In experiments on NiCuO2 (phase not stated), the band gap is 2.4 eV (sol-gel film, grain size 115 nm). With HSE12s, we obtain for the (100) surface plane of NiCuO$_{2}$ in C2/m (thickness t = 12.1 Å) (remark: doubtful) a theoretical VBM–CBM gap of 4.19 eV.
Calculations on the (001) surface plane of Zn$_{4}$Ag in C2/m (thickness t = 5.5 Å) with HSE06 yield a theoretical VBM–CBM gap of 0.00 eV.